Simulation summary

Mg2RhCu3 [R-3m] was studied in r2SCAN, where its stiffness coefficient c11 equals 191 GPa, its stiffness coefficient c12 equals 79.7 GPa, its stiffness coefficient c13 equals 83.7 GPa, its stiffness coefficient c33 equals 202 GPa, its stiffness coefficient c44 equals 39.7 GPa and its stiffness coefficient c14 equals 8.3 GPa.
Within r2SCAN+U, CdCrF₆ [R3̄] is found to have a stiffness coefficient c11 of 40.9 GPa, a stiffness coefficient c12 of 1.9 GPa, a stiffness coefficient c13 of 21.6 GPa, a stiffness coefficient c33 of 61.8 GPa, a stiffness coefficient c44 of 32.4 GPa and a stiffness coefficient c14 of -14.9 GPa.